Within DFT (LDA), a (100)-oriented KLaO4Ti surface (space group P4/nmm) (3.8 Å film) (remark: doubtful: it includes the strain energy of another functional's geometry) is found to have a γ_surf of 0.96 J/m^2.